Relaxed structures from a DFT study of interstitial H near the interface of HfSiO4 on Si(001)

They can include metastable forms and reference structures, such as a clean host or a free molecule. Learned potentials proposed many of the starting structures, and made any amorphous part.

A periodic cell (H9Hf38O176Si246, charge -1), relaxed in HSE06:
469
Lattice="10.8885 10.8885 0 -10.8885 10.8885 0 -1.2979 0.0441 32.6726" pbc="T T T"
O 1.182 3.93 0.082
O 3.596 6.823 0.083
O 1.195 14.83 0.094
O 3.598 17.712 0.088
O -1.638 12.319 0.159
O 9.26 12.329 0.151
Si 4.824 5.777 0.447
Si 0.245 5.224 0.472
Si -5.258 10.253 0.464
Si 5.629 10.251 0.462
Si 0.246 16.117 0.479
Si 4.825 16.666 0.451
Si -3.461 8.663 0.649
Si 7.426 8.663 0.644
Si -2.777 13.393 0.639
Si 8.114 13.394 0.635
Si 2.553 7.928 0.734
Si -0.536 11.239 0.711
Si 10.354 11.244 0.706
Si 2.555 18.818 0.737
Si 2.268 2.89 0.76
Si 2.276 13.781 0.766
Si -1.566 4.189 1.743
Si -1.564 15.077 1.742
Si -4.44 6.882 1.808
Si 6.449 6.88 1.802
Si -4.399 12.134 1.773
Si 6.494 12.135 1.765
Si 3.837 4.155 1.904
Si -7.04 9.53 1.867
Si 3.846 9.531 1.864
Si -1.702 9.58 1.901
Si 9.187 9.585 1.892
Si 3.844 15.046 1.913
Si 1.042 1.418 2.063
Si 1.106 6.726 2.065
Si 1.044 12.307 2.061
Si 1.108 17.621 2.072
Si -3.002 5.497 3.103
Si -5.7 13.581 3.15
Si -3.007 16.382 3.098
Si -0.327 8.175 3.226
Si -8.417 10.887 3.244
Si 2.468 10.883 3.241
Si 5.201 13.577 3.15
Si -0.331 19.076 3.224
Si -0.312 2.855 3.301
Si -5.759 8.159 3.299
Si 5.125 8.154 3.291
Si -3.026 10.932 3.296
Si 7.856 10.925 3.29
Si -0.311 13.742 3.299
Si 2.509 5.434 3.393
Si 2.509 16.322 3.4
Si -4.327 14.968 4.495
Si 6.562 14.979 4.503
Si -1.697 6.827 4.572
Si -4.381 9.545 4.632
Si 1.071 9.527 4.572
Si 6.501 9.539 4.625
Si -7.075 12.278 4.581
Si -1.659 12.329 4.62
Si 3.817 12.28 4.569
Si 9.223 12.322 4.611
Si -1.696 17.719 4.558
Si 1.083 20.415 4.577
Si 1.082 4.109 4.691
Si 3.822 6.832 4.708
Si 1.081 14.996 4.696
Si 3.825 17.723 4.709
Si -0.267 10.934 5.929
Si 10.614 10.924 5.922
Si -5.667 16.316 5.94
Si 2.449 2.714 5.985
Si -0.311 5.498 5.965
Si -3.014 8.181 5.979
Si 2.419 8.205 5.986
Si 7.865 8.172 5.967
Si -5.735 10.927 5.974
Si 5.144 10.918 5.963
Si 2.472 13.608 5.977
Si -3.004 13.674 5.965
Si 7.875 13.665 5.963
Si 5.221 16.322 5.953
Si -0.307 16.411 5.956
Si 2.426 19.093 5.999
Si -1.649 4.123 7.334
Si -4.355 6.809 7.346
Si 1.054 6.845 7.324
Si -7.093 9.567 7.343
Si -1.63 9.57 7.288
Si 3.791 9.561 7.342
Si 9.253 9.553 7.281
Si -9.81 12.247 7.335
Si 1.138 12.222 7.305
Si -4.356 12.292 7.307
Si 6.514 12.286 7.303
Si -7.061 14.986 7.3
Si 3.821 14.997 7.307
Si -1.675 15.07 7.303
Si -4.362 17.692 7.344
Si 1.065 17.727 7.329
H -1.478 12.453 7.486
Si -0.496 13.422 8.468
Si 2.445 5.47 8.636
Si -2.998 10.914 8.648
Si 7.882 10.906 8.637
Si -0.285 2.743 8.68
Si -2.998 5.464 8.721
Si -5.748 8.168 8.694
Si -0.294 8.21 8.669
Si 5.152 8.18 8.681
Si -8.455 10.908 8.718
Si 2.454 10.906 8.722
Si -5.714 13.637 8.669
Si 5.166 13.64 8.67
Si 2.406 16.319 8.662
Si -3 16.371 8.724
Si -0.292 19.091 8.668
Si 1.005 14.896 9.914
Si -1.673 1.373 10.018
Si 1.107 4.115 10.012
Si -7.137 6.798 10.023
Si 3.773 6.82 10.035
Si -1.636 6.857 10.043
Si -4.354 9.542 10.013
Si 6.541 9.548 10.024
Si -7.063 12.29 10.03
Si 3.82 12.299 10.04
Si -4.381 4.095 10.06
Si -9.824 9.527 10.053
Si 1.061 9.538 10.054
Si -1.705 12.233 10.081
Si -4.371 14.981 10.061
Si -1.626 17.738 10.052
Si 2.458 13.696 11.345
Si -0.228 16.341 11.323
Si -3.04 2.702 11.411
Si -5.759 5.47 11.397
Si -0.253 5.489 11.36
Si -8.469 8.158 11.42
Si -3.011 8.192 11.414
Si 2.42 8.173 11.42
Si -11.207 10.896 11.369
Si -5.705 10.916 11.373
Si -0.316 10.892 11.397
Si 5.185 10.929 11.374
Si -3.045 13.593 11.441
Si -8.396 13.67 11.379
Si -5.744 16.36 11.396
Si -2.999 19.08 11.414
Si -1.642 4.118 12.648
Si -9.788 12.269 12.621
Si 1.113 12.277 12.618
Si -1.634 15.019 12.645
Si -4.399 6.829 12.749
Si -7.061 9.554 12.702
Si 3.833 9.56 12.705
Si 1.071 6.805 12.809
Si -1.66 9.549 12.797
Si -4.414 12.241 12.84
Si 6.487 12.243 12.835
Si -7.057 15.011 12.815
Si 3.816 14.999 12.801
Si -4.392 17.722 12.751
Si 1.058 17.676 12.793
Si -1.659 20.449 12.791
Si -0.235 2.758 13.916
Si -0.234 13.647 13.91
Si -3.037 5.403 14.027
Si -8.446 10.929 13.99
Si 2.447 10.937 13.991
Si -3.028 16.296 14.028
Si -5.722 8.245 14.126
Si 5.17 8.247 14.126
Si -0.318 19.056 14.14
Si 2.47 5.477 14.19
Si -0.322 8.167 14.153
Si -3.047 10.861 14.2
Si 7.844 10.863 14.201
Si -5.742 13.633 14.233
Si 5.149 13.637 14.222
Si 2.467 16.363 14.18
Si -1.581 1.448 15.276
Si -1.58 12.337 15.271
Si 1.056 4.039 15.398
Si -1.802 6.821 15.419
Si -9.739 9.558 15.375
Si 1.153 9.563 15.374
Si 1.056 14.928 15.395
Si -1.798 17.719 15.416
Si -7.033 6.871 15.525
Si 3.861 6.876 15.529
Si -7.225 12.272 15.494
Si 3.671 12.275 15.493
Si -4.281 4.071 15.553
Si -4.279 14.963 15.551
Si -4.37 9.488 15.673
Si 6.519 9.489 15.673
Si -0.501 5.298 16.566
Si -11.02 11.079 16.571
Si -0.13 11.083 16.568
Si -0.499 16.19 16.561
Si -5.263 5.873 16.686
Si -5.258 16.765 16.688
Si -2.53 2.966 16.784
Si -8.152 8.527 16.803
Si 2.737 8.531 16.803
Si -5.998 10.788 16.814
Si 4.893 10.792 16.815
Si -2.529 13.856 16.779
Si -3.564 7.54 16.875
Si -8.887 13.327 16.866
Si 2.005 13.332 16.864
Si -3.559 18.433 16.876
O -1.519 4.193 17.229
O -1.523 15.087 17.221
O -9.993 12.153 17.332
O 0.9 12.155 17.328
O -7.053 9.646 17.518
O 3.837 9.649 17.519
H -0.897 10.338 17.597
H -0.901 21.224 17.599
O 0.307 6.174 17.667
O 0.306 17.063 17.667
O -2.689 2.061 18.101
H -5.646 5.511 18.073
O -5.541 11.698 18.107
O 5.351 11.699 18.11
O -2.686 12.953 18.099
H -5.643 16.402 18.074
O -8.811 8.201 18.267
O 2.078 8.203 18.267
O -8.539 13.858 18.355
O 2.352 13.859 18.354
O -3.256 7.534 18.49
O -3.255 18.427 18.491
Hf 0.585 7.167 19.292
Hf 0.584 18.054 19.292
O -7.737 11.539 19.623
O 3.152 11.539 19.623
Si -6.107 11.892 19.602
Si 4.783 11.892 19.604
O -0.972 8.561 19.766
O -11.216 11.343 19.829
O -0.326 11.343 19.827
O -0.971 19.45 19.767
Hf -7.694 9.42 19.869
Hf 3.194 9.42 19.868
Hf -2.059 12.62 19.95
Hf -2.06 1.731 19.952
O -1.077 5.889 20.011
Hf -9.369 12.996 19.98
Hf 1.52 12.997 19.978
O -1.078 16.778 20.011
O -6.741 7.738 20.08
O 4.147 7.738 20.079
O -0.119 3.263 20.156
O -5.804 13.341 20.221
O 5.085 13.342 20.223
O -0.119 14.151 20.154
O 1.946 6.259 20.311
O -9.618 9.23 20.314
O 1.271 9.229 20.314
O -3.389 11.288 20.304
O 7.5 11.288 20.307
O -6.553 15.944 20.255
O 4.335 15.945 20.256
O 1.946 17.147 20.312
Hf -2.647 7.296 20.355
Hf -2.647 18.185 20.355
O -2.562 3.646 20.454
Si -0.229 9.848 20.493
O -5.691 10.544 20.471
O 5.198 10.545 20.473
O -2.562 14.534 20.454
Si -0.229 20.736 20.494
Si -1.174 4.394 20.724
Si 3.512 6.38 20.728
Si -1.174 15.283 20.723
Si 3.511 17.268 20.728
Si -6.645 14.514 21.004
Si 4.243 14.515 21.004
O -8.183 14.068 21.085
O 2.705 14.068 21.085
O -3.298 8.991 21.264
O 7.591 8.991 21.267
Si -4.27 10.368 21.438
Si 6.618 10.368 21.44
O -3.836 6.235 21.661
O -3.835 17.123 21.661
O -9.507 11.844 21.884
O 1.382 11.843 21.883
O -7.723 9.768 22.048
O 3.165 9.767 22.048
O -1.561 1.658 22.107
O -0.616 9.906 22.053
O -1.561 12.546 22.105
O -0.616 20.794 22.055
O -0.93 4.74 22.296
O -7.276 6.594 22.305
O 3.613 6.593 22.305
O -1.6 7.366 22.346
O -0.929 15.628 22.296
O -1.6 18.255 22.347
O -5.985 14.768 22.497
O 4.903 14.769 22.497
O 5.736 9.25 22.606
O -5.152 9.25 22.605
Si -8.231 11.186 22.709
Si 2.658 11.186 22.708
O -3.973 11.456 22.655
O 6.916 11.455 22.658
O -7.072 12.248 22.931
O 3.817 12.248 22.932
Si -2.87 12.557 23.121
Si 8.018 12.557 23.123
Si -1.232 6.043 23.218
Hf -3.546 8.008 23.188
Si -1.232 16.931 23.218
Hf -3.545 18.895 23.189
Hf -4.333 5.042 23.325
Hf -6.761 8.203 23.325
Hf 4.127 8.203 23.325
Hf -11.078 11.282 23.306
Hf -0.189 11.282 23.305
Hf -4.332 15.93 23.325
O -3.552 3.108 23.367
O -3.549 13.998 23.366
O -5.154 6.968 23.887
O 5.735 6.967 23.887
O -8.805 7.992 24.032
O 2.084 7.992 24.032
O -2.64 5.902 24.052
O -9.05 10.897 24.09
O 1.838 10.897 24.09
O -2.639 16.791 24.053
O 0.039 6.194 24.177
Hf -6.327 13.579 24.201
Hf 4.563 13.578 24.201
O 0.04 17.082 24.177
O -1.984 11.884 24.348
O 8.905 11.884 24.35
O -3.037 9.13 24.662
O 7.852 9.129 24.664
Si 1.334 6.823 24.886
O -0.242 10.031 24.949
Si 1.334 17.712 24.886
O -5.224 12.206 25.02
O 5.665 12.206 25.022
O -0.242 20.92 24.95
O -5.266 4.386 25.164
O 2.424 5.668 25.224
O -6.926 9.215 25.173
O 3.964 9.216 25.172
O -5.266 15.273 25.164
O 2.425 16.557 25.225
O -7.885 14.015 25.33
O 3.005 14.016 25.331
Hf -9.154 9.439 25.722
Hf 1.734 9.439 25.721
Hf -2.032 10.32 25.797
Hf 8.856 10.32 25.798
Si 2.521 4.393 26.216
O 0.948 7.688 26.195
Si 2.522 15.282 26.216
O 0.948 18.576 26.195
Si -4.983 11.991 26.578
Si 5.905 11.991 26.58
Si -6.377 9.28 26.7
Si 4.512 9.28 26.699
O 1.071 4.271 26.946
O -3.451 11.565 26.917
O 7.437 11.564 26.919
O 1.072 15.159 26.946
O -1.068 1.177 26.964
O -1.068 12.064 26.964
O -5.258 8.172 27.073
O 5.632 8.173 27.073
O -5.837 10.74 27.079
O 5.05 10.741 27.081
Hf -5.181 4.428 27.214
O -9.696 10.649 27.2
O 1.194 10.649 27.2
Hf -5.18 15.316 27.214
O -5.259 13.389 27.302
O 5.63 13.389 27.303
O -1.911 9.181 27.413
O -7.299 15.502 27.446
O 3.589 15.503 27.446
O -1.911 20.07 27.415
O -7.744 9.12 27.528
O 3.144 9.119 27.526
O -3.264 4.72 27.737
O -3.263 15.608 27.738
Si -10.688 11.666 27.827
Si 0.2 11.666 27.827
O -9.768 12.903 28.409
O 1.119 12.903 28.41
O -5.709 6.148 28.648
Si -5.103 7.657 28.627
Si 5.786 7.657 28.626
O -5.708 17.036 28.645
Hf -2.486 11.984 28.679
Hf 8.403 11.985 28.68
Hf 0.592 4.095 28.788
Hf 0.593 14.984 28.789
O -1.326 3.208 28.884
Si -2.419 8.895 28.91
O -1.326 14.096 28.884
Si -2.419 19.783 28.911
Si -2.246 4.597 28.986
O -3.519 7.693 28.995
Si -2.246 15.484 28.987
O -3.519 18.582 28.995
O -0.926 5.603 29.067
O -7.361 11.735 29.076
O 3.524 11.735 29.078
O -0.927 16.491 29.07
O -11.481 11.187 29.189
O -0.593 11.186 29.188
O -3.047 10.269 29.472
O 7.842 10.27 29.474
O -5.997 8.567 29.591
O 4.89 8.565 29.591
Si -8.589 12.583 29.587
Si 2.297 12.583 29.589
O -5.634 14.706 29.552
O 5.254 14.706 29.552
Hf 3.677 5.042 29.714
O 1.611 5.713 29.651
Hf -7.546 9.786 29.694
Hf 3.341 9.785 29.692
Hf 3.676 15.932 29.716
O 1.611 16.601 29.653
O -1.095 8.504 29.83
O -3.717 12.969 29.778
O 7.171 12.969 29.779
O -1.095 19.392 29.831
O -9.281 8.787 29.937
O 1.606 8.788 29.936
O -8.488 14.196 29.892
O 2.401 14.196 29.893
O -3.166 4.552 30.327
O -3.166 15.439 30.328
Si -4.338 3.401 30.432
Hf 0.169 7.014 30.416
Si -4.338 14.288 30.433
Hf 0.169 17.902 30.42
O -9.319 11.557 30.614
O 1.566 11.559 30.618
Hf -10.704 10.1 30.755
Hf 0.181 10.101 30.756
O 3.966 5.387 31.599
O -7.041 10.263 31.585
O 3.848 10.264 31.582
O 3.966 16.276 31.601
O -0.946 6.095 31.738
O -0.945 16.985 31.742
H 6.554 8.309 31.948
H -4.336 8.304 31.953
O -4.764 14.075 31.965
O 6.125 14.079 31.965
O 0.407 8.422 32.065
O -11.925 10.791 32.07
O -1.042 10.789 32.07
O 0.409 19.312 32.066
H -9.225 13.119 32.335
H 1.673 13.132 32.335
